Simulation summary

We ran DFT-r2SCAN on KB₄O₆ (space group R3̄, #148) and found that its formation enthalpy is -2.46 eV atom⁻¹.
When the (0001) surface of Ir2Pt2Zn (space group R-3m) (slab: large) is calculated with RPBE, the DFT-RPBE adsorption energy E_ads of H is 0.01 eV, the adsorption energy of OOH calculated with the RPBE functional is 4.61 eV and the E_ads(H) − E_ads(OOH) (RPBE) is -4.60 eV.
We ran the study of doping limits (r²SCAN, against HSE06's band edges) on TiSi₂O₆ (space group Ibam, #72) and found that its VBM-referenced Fermi energy at the hole-doping limit is 0.93 eV and its E_C − E_F at the n-type doping limit is -0.48 eV.
We ran DFT-r2SCAN on a (110)-oriented NbAs surface (space group I4₁md, #109) and found that its work function Φ is 3.97 eV.
When Li₂CN₂ (space group I4/mmm, #139) is calculated with DFT-r2SCAN, the formation enthalpy is -0.77 eV atom⁻¹.
When GaAlS2 (space group R3m) is calculated with DFT-HSE06, the theoretical electronic band gap is 2.23 eV.
We ran DFT-r2SCAN on TaZnGa₂ (space group Cmmm, #65) and found that its formation enthalpy is -0.14 eV atom⁻¹.
We ran r²SCAN+D4 on (C16H17ONSe)(C16H17O2N) (space group P1) and found that its bulk modulus is 9 GPa.
When InGaSeS₂ (space group R3̄m, #166) is calculated with HSE06+D3, the formation enthalpy is -0.72 eV atom⁻¹.
We ran DFT-PBEsol on the (110) surface of MoOsB2 (space group Imm2) and found that its work function Φ is 4.29 eV.
When Sr₂MgHgP₂F₂ (space group P4̄m2, #115) is calculated with r²SCAN+rVV10, the G is 35 GPa and the Young's modulus is 87 GPa.
When LuNi (space group Pnma, #62) is calculated with DFT-r2SCAN, the magnetization M is 0.00 μ_B/atom.